Simulation summary

We ran HSE06 on tetragonal In2Sr2O5 [#121] and found that its me* is 0.33 m₀.
When orthorhombic ordered Ga0.8In0.2N [#71] is calculated with r2SCAN+D3(BJ), the me* is 0.28 m₀.
When orthorhombic AuScOSe [#67] is calculated with r2SCAN, the me* is 0.62 m₀.
When rhombohedral ordered Mg0.5Hg0.5S [#166] is calculated with r2SCAN, the me* is 0.29 m₀.
When monoclinic In3Zn3As2PTe3 [#8] is calculated with r2SCAN+SOC, the me* is 0.06 m₀.
When rhombohedral magnesium hafnate (MgHfO3) [#148] is calculated with r2SCAN, the me* is 2.13 m₀.
We ran HLE16 on tetragonal LuBaF5 [#123] and found that its me* is 1.00 m₀.
We ran r2SCAN on tetragonal CdCu2SiS4 [#121] and found that its me* is 0.21 m₀.
We ran HSE06 on triclinic GaPSSe3 [#1] and found that its me* is 0.82 m₀.
When monoclinic Hf2SrBa3S8 [#5] is calculated with rev-vdW-DF2 (remark: doubtful), the me* is 1.79 m₀.
We ran r2SCAN on orthorhombic zinc metavanadate (ZnV2O6) [#38] and found that its me* is 1.77 m₀.
When monoclinic Bi3Ca6IBr2 [#12] is calculated with PBEsol, the me* is 0.17 m₀.
We ran PBEsol on tetragonal SnInTlZnP4 [#82] (remark: doubtful: the gap is so narrow that the bands may be inverted) and found that its me* is 0.03 m₀.
We ran optB88-vdW on RbNa2TaSe4 [I-42m] and found that its me* is 1.01 m₀.
When orthorhombic Cd2PbSe3 [#44] is calculated with PBEsol, the me* is 0.35 m₀.
When monoclinic Mg2SrBa3P4 [#8] is calculated with PBEsol, the me* is 0.38 m₀.